* rhombohedral GaAlO<sub>3</sub> (R-3, no. 148), neutral Ga vacancy (V<sub>Ga</sub>), relative to the pure elements, supercell of 40 atoms: DFT (PBE) (remark: doubtful: it includes the strain energy of another functional's geometry) defect formation enthalpy ΔH<sub>f</sub> 8.61 eV